DFT results

AgCuIn10S16 (P-4m2) by DFT (r2SCAN) => band gap pressure coefficient 73.2 meV/GPa, calculated hydrostatic deformation potential of the gap (dE_g/dlnV) -5.44 eV, bulk modulus 74.3 GPa
K3Pu(PO4)2 (P21/m) by DFT (r2SCAN) => electron DOS effective mass 13 m_0, effective density of states at the conduction band edge at 300 K 1.2e+21 cm^-3, separation between the lowest conduction band and the next one of the same spin 0.00 eV, separation between the spin-up and spin-down conduction band minima 1.60 eV, hole density-of-states effective mass 20 m_0, NV (300 K) 2.2e+21 cm^-3
Na2Pu2TiSe6 (C2/m) by r2SCAN+rVV10 => heat of formation -1.58 eV atom⁻¹
C22H16Cl2CuN8O8 (P-1) by r2SCAN+rVV10 => effective mass of holes at 5° to the bc-plane normal 25 m_0